First-principles data

Compound; Space group; Functional; Density [g/cm³]; Average distance from each atom to its closest neighbor [Å]; Unit-cell edge length a [Å]; Unit cell dimension c [Å]; Mean first-shell distance at the Pb site [Å]
Pb4F4I3Br; No. 107; r2SCAN+rVV10; 7.445; 2.794; 5.923; 17.36; 2.542